{"formula": "gas-phase dissociative electron attachment e⁻ + CuCl(PMe3) → Cu(PMe3)⁻ (as loosely held pieces) + Cl", "xc": "CCSD(T)//ωB97X-D3(BJ)", "remark": "not checked against measurements", "thermochemical threshold energy at 0 K [eV]": 4.64}